r2SCAN gives the Hg(4f) photoemission peak of cubic Hg3CdTe4 (P-43m, No. 215) (reference: mercury, in space group 166) an electron binding energy with the Fermi level taken as zero of 99.75 eV, a BE shift of -0.15 eV, an initial-state BE shift of -0.38 eV and a screening correction to the initial-state core-level shift of 0.23 eV.
r2SCAN gives the Mg(2p) photoemission peak of tetragonal Sc2MgGa2 (P4/mbm, No. 127) (reference: magnesium, in space group 194) an electron binding energy with the Fermi level taken as zero of 48.90 eV, a BE shift of -0.60 eV, an initial-state BE shift of -0.85 eV and a screening correction to the initial-state core-level shift of 0.25 eV.
HSE06 gives the Nb(3d5/2) photoemission peak of CrB-type niobium monoboride (Cmcm, No. 63) an electron binding energy with the Fermi level taken as zero of 202.01 eV.
r2SCAN predicts that the K(2p) photoemission peak of orthorhombic K2SrIn7 (Cmcm, No. 63) (reference: potassium, in space group 229) has an electron binding energy with the Fermi level taken as zero of 293.41 eV, a BE shift of -1.19 eV, an initial-state BE shift of -1.12 eV and a screening correction to the initial-state core-level shift of -0.07 eV.